PET-OMAD-S (machine-learned potential) gives monoclinic Ba2AlGeP (space group P21/m, No. 11) a formation energy of -0.72 eV/atom. rVV10 predicts that trigonal PtVTe3S (space group P3m1, No. 156) has a magnetic moment of 0.26 μB/atom. vdW-DF-cx gives Cu2ZnSiS2Te2 (space group C2) a volume of 22.3 Å³/atom. MACE-MPA-0 (machine-learned potential) predicts that orthorhombic intermetallic Ba2Pd3Ga (space group Pmm2, No. 25) (at the lattice parameters of Ba2Au3Ga) (remark: without LO-TO splitting) has a highest zone-center phonon of 150 cm-1. HSE06 hybrid DFT predicts that hexagonal Hf2ScN (hafnium scandium nitride) (space group P63/mmc, No. 194) (-1.2% strain applied along the [11-20] axis) has a calculated band gap of 0.00 eV. r2SCAN+rVV10 predicts that IrCd2 (space group Fm-3m) has a volume of 20.7 Å³/atom. r2SCAN meta-GGA predicts that In2TeS5 (space group P1) has a static dielectric constant of 16.3. GGA-PBEsol gives cubic intermetallic MgTiCuZn (space group F-43m, No. 216) a resistivity at 300 K of 18.3 μΩ cm. GW (G0W0@PBE) predicts that orthorhombic SrMg2Ti2O7 (strontium magnesium titanium oxide) (space group Imm2, No. 44) (at 4 gigapascals) has a calculated band gap of 3.99 eV. r2SCAN meta-GGA predicts that trigonal LaAgCdSb2 (lanthanum silver cadmium antimonide) (space group P3m1, No. 156) (at 1 gigapascals) (remark: without LO-TO splitting) has a highest zone-center phonon of 147 cm-1. r2SCAN meta-GGA gives BaHfP2O8 (space group C2/m) a volume of 14.9 Å³/atom. r2SCAN meta-GGA gives tetragonal Ag2HgGeTe4 (space group I-42m, No. 121) (+0.5% biaxial strain parallel to (100)) a volume of 32.4 Å³/atom. GGA-PBEsol gives delafossite AgAlO2 (space group R-3m, No. 166) (+1.6% biaxial strain in (0001), no Poisson relaxation) an energy relative to the unstrained cell of 6.045 meV/atom and a mean in-plane stress, positive in tension of 5.741 GPa. r2SCAN meta-GGA predicts that K2CdBr2Cl2 (space group C2/m) (-0.75% biaxial strain in the (001) plane) has an energy relative to the unstrained cell of 0.271 meV/atom and a mean in-plane stress, positive in tension of -0.189 GPa. r2SCAN meta-GGA predicts that rhombohedral intermetallic Ni6In5Sn (space group R32, No. 155) (shear strain of +0.75% between the [0001] and [1-100] directions) has a mean distance to the nearest neighbour of 2.557 Å, a shortest distance from Sn to its first shell of neighbours of 2.576 Å and a longest distance from Sn to its first shell of neighbours of 2.589 Å. GGA-PBEsol gives rhombohedral Sc3Al2AgSe8 (scandium aluminum silver selenide) (space group R3m, No. 160) a volume of 23.3 Å³/atom.